Computed values

We ran WC on In₂CuAgSe₄ (space group I-4) (remark: doubtful: it includes the strain energy of another functional's geometry) and found that its enthalpy of formation is -0.37 eV per atom.
We ran MACE-MPA-0 (machine-learned potential) on CdMgO2 (space group P-4m2) and found that its c44 is 42.84 GPa, its Γ-point frequency of the computational cell's topmost phonon branch is 480.0 cm^-1, its Hill-averaged Poisson ratio is 0.358, its speed of sound (longitudinal, polycrystalline) is 5.312 km/s, its vt (polycrystal) is 2.500 km/s and its θD^el is 343.8 K.